DFT results

Q: What does r2SCAN on r2SCAN+rVV10 geometries give for intact adsorbed AlEt3 on NH/TiN(111) (1 ML, bulk-continuation N sites) (surface concentration Γ = 1.08 nm⁻²) (remark: an idealized termination)?
A: The work function with the adsorbate is 4.02 eV.

Q: What does r2SCAN on r2SCAN+rVV10 geometries give for intact adsorbed Zr(NEtMe)4 on clean (110) surface of molybdenum (surface concentration Γ = 0.65 nm⁻²)?
A: The work function with the adsorbate is 3.15 eV.

Task: estimate the r2SCAN on r2SCAN+rVV10 geometries result for reacted iPrOH (split into C3H7O (on Ta) and H (on Ta)) on clean (110) surface of tantalum (surface concentration Γ = 0.81 nm⁻²) (remark: other products may be lower).
Answer: work function with the adsorbate 4.12 eV

Task: estimate the r2SCAN on r2SCAN+rVV10 geometries result for intact adsorbed PCl3 on clean (111) surface of rhodium (surface concentration Γ = 1.01 nm⁻²) (remark: at best metastable, as a reacted form is lower).
Answer: work function with the adsorbate 4.84 eV